Computed values

With r2SCAN meta-GGA, we obtain for columnar-ordered In-substituted wurtzite AlN (In on 8.33% of cation sites, filled columns parallel to the c axis) (stress-free, Al44In4N48 cell) (remark: the same calculation in r2SCAN+rVV10 missed its lab check) an optical dielectric constant normal to the c-axis of 4.37 and an optical dielectric constant along the c-axis of 4.57. With RPBE//r²SCAN+rVV10, we obtain for bis(2,4-dimethylpentadienyl)ruthenium adsorbed on pristine W(110) (1.13 nm² cell) (remark: not checked against measurements; crowded by its periodic images; the adsorbed molecule has a nearly broken bond) an adsorption energy for molecular (undissociated) adsorption, negative if favourable of -1.21 eV. Calculations on a C atom (in C6H18N3Ti; bonded to 3 H and N; one of 6 alike) of the adsorbed product of the step Ti(NMe2)4 → Ti(NMe2)3* + NMe2* on Mo(110), with half a layer of O in threefold hollows (2×1) (coverage 0.89 per nm²) with RPBE ΔSCF on r²SCAN+rVV10 geometries (remark: not checked against measurements; the product may have lower forms) yield a C 1s BE shift vs. C bonded to 3 H and N in Ti(NMe2)4(g) (adsorbate-free surface WF added) of -0.52 eV. Calculations on a C atom (bonded to 2 H, C and Al, and to Al of the surface) of intact adsorbed AlEt3 on bare NiAl (110) substrate (coverage 1.08 per nm²) with r²SCAN+rVV10 yield a shortest C–H bond length of 1.10 Å, a distance from C to its farthest bonded H neighbor of 1.11 Å, a r(C-C) of 1.53 Å, a bond distance R(C–Al) of 2.23 Å, a r(C_ads–Al_surf) of 2.19 Å and a height relative to the topmost heavy atom of the surface before adsorption of 2.5 Å. Calculations on an H atom (of a hydroxyl; nearest O at 1.007 and 1.60 Å; its O has In at 2.20 Å (which has 4 O), In at 2.24 Å (6 O), In at 2.27 Å (5 O)) at interstitial H (charge -1; as a hydroxyl; nearest metals Zn at 2.3 Å, In at 2.5 Å, In at 2.6 Å, In at 2.8 Å and In at 2.8 Å) in amorphous In-Zn oxide (In:Zn = 1:1) with HSE06 on r²SCAN geometries (remark: such values missed their lab check, which had only other elements; a learned potential made the glass; metals trap two of the electrons, and in HSE06 such forms are almost never as stable as charge +1; includes a lasting rearrangement of the glass) yield a quadrupolar coupling C_Q(²H) of 0.175 MHz and an asymmetry η$_Q$ of the quadrupole coupling tensor of 0.07. With HSE06 ΔSCF on r²SCAN geometries, we obtain for $\mathrm{Ta_{Mo}}$ in molybdenite (MoS$_2$) [P6$_3$/mmc, hexagonal] (2H polytype, at the measured lattice, charge -1, atom: S with 2 Mo at 2.41 Å and 1 Ta at 2.44 Å, 2.4 Å from the defect) (remark: such values missed their lab check, which had only other elements) a S 2p core-level shift (CLS) referenced to the ideal bulk crystal of -0.65 eV. With ωB97X-D3(BJ), we obtain for gaseous Mo(CO)2(PMe3)⁻ (doublet, anion of: dicarbonyl(trimethylphosphine)molybdenum) a Mo–C interatomic distance (central atom to ligand) of 1.880 Å, a d(Mo–P) of 2.289 Å, a θ_C-Mo-C of 86 degrees and an angle subtended at Mo by C and P of 84 degrees. Calculations on the gas-phase DEA reaction ZrH$_2$Cl$_2$ + e⁻ → ZrHCl$_2$ + H⁻ with CCSD(T)//ωB97X-D3(BJ) (remark: not checked against measurements) yield a thermodynamic threshold energy at 0 K of 2.28 eV.